Compound	Space group	Functional	Remark	Mixing energy relative to BaScAgSe₃ and BaScAgTe₃ in the Cmcm structure [meV atom⁻¹]
Ag₂Ba₂Sc₂SeTe₅	Amm2, #38	HSE	doubtful: it includes the strain energy of another functional's geometry	0.604